First-principles data

Compound, Symmetry, Case, Method, Lowest zone-centre optic mode frequency (negative when imaginary) [cm⁻¹]
AuIn3Sb2Te2, P-4m2, -, r2SCAN, 17.86
AgBGe4N4, P-43m, -, PET-OMAD-S (machine-learned potential), 51.38
HfPt2S3Se3, P3m1, -, rVV10, 23.71
C6N6O3, P2_1/c, pressurized to 6 GPa, HSE06+D3(BJ), 34.43
Co2Cu2NiAl5, P-1, -, MACE-MPA-0 (machine-learned potential), 89.11
CaMgOS, P6_3mc, -, PBEsol, 96.45
NbMoSn2S8, C2/m, -, MACE-MPA-0 (machine-learned potential), -106.1
Au2CuSbS4, I-42m, -, PET-MAD-S 1.6 (machine-learned potential), -39.99